DFT results

1. atomic Cl adsorbed on Si(111), with one OH on each top Si atom, coverage 0.87 per nm²: r²SCAN+rVV10 (remark: a self-trapped state could be lower; the gap nearly closes, so it's sensitive to the cell and method; an idealized termination) change in nonlocal dispersion energy on adsorption -0.12 eV, ΔZPE of adsorption 0.03 eV, top harmonic vibrational wavenumber of the adsorbate 164 cm⁻¹